DFT results

Formula; Symmetry; Theory; PBEsol frequency of the lowest zone-center optical mode (imaginary given as negative) [cm⁻¹]; GGA-PBEsol frequency of the top Gamma-point phonon excluding the LO shift [cm⁻¹]; Lowest phonon frequency at cell-doubling q-points (PBEsol, negative if imaginary) [cm⁻¹]; Largest imaginary phonon frequency from PBEsol (shown as negative, 0 if none) [cm⁻¹]; Highest phonon frequency calculated with PBEsol [cm⁻¹]
CrVO3; P63/mmc; PBEsol, harmonic; 101; 669; 58; -77; 733